compound & space group & method & remark & energy of mixing from Ba3NBi and Ba3NAs in the Pm-3m structure [meV/atom] \\
\hline
cubic AsBa$_6$BiN$_2$ & Fm$\bar{3}$m & PET-MAD-S 1.6+D3(BJ) (machine-learned potential) & doubtful: the cell and its end members may not have kept one structure & 5.906 \\